## Cu6AgAu5 (space group Cmmm)
DFT (r2SCAN) results
ρλ figure of merit along the worst transport axis: 9.97 ×10⁻¹⁶ Ω m²

## Tl3CuBr9 (space group Cc)
r2SCAN+U+rVV10 results
absolute value of the spin moment μ_S at the Cu site (SOC included): 0.46 Bohr magnetons
total spin moment (SOC included): 0.99 μB per formula unit